DFT results

gaseous GaH3; PBE0-D3(BJ); Ga-H bond distance, center to ligand: 1.554 Å; IAO charge on the central Ga: 0.47 e; QTAIM charge on the central Ga: 1.18 e